formula, space group, method, result
LiMo₅As₄, "I4̄, No. 82", r2SCAN, density 8.18 g/cm3; energy relative to competing phases 41 meV/atom; cohesive energy 4.45 eV atom⁻¹; density of states at the Fermi level 0.47 per eV per atom
BaYbSn, "Pnma, No. 62", PBE, density 6.30 g/cm3; energy relative to competing phases -22 meV/atom; cohesive energy 2.89 eV atom⁻¹; density of states at the Fermi level 0.26 per eV per atom
Heusler Pd₂ZrIn, -, PBE, density 9.56 g/cm3; energy relative to competing phases -34 meV/atom; cohesive energy 4.68 eV atom⁻¹; density of states at the Fermi level 0.71 per eV per atom
Bi₂Mn₂Se₅, "R3̄m, No. 166", r2SCAN, density 6.03 g/cm3; energy relative to competing phases 20 meV/atom; cohesive energy 3.27 eV atom⁻¹